First-principles data

Task: estimate the DFT (PBEsol) result for tetragonal CoNiSi4 in I4_1/amd.
Answer: a-axis length 5.351 angstrom, c-axis length 10.66 angstrom, mass per unit volume 5.004 g/cc, average nearest-neighbor distance 2.307 angstrom and minimum interatomic distance 2.304 angstrom